{"formula": "Sr2Zn4AlGe3", "sg": "P-4m2", "case": "neutral Ge vacancy defect (4-fold site), relative to the pure elements, supercell of 30 atoms", "xc": "r2SCAN+SOC", "remark": "doubtful: it includes the strain energy of another functional's geometry", "defect formation energy [eV]": 1.23}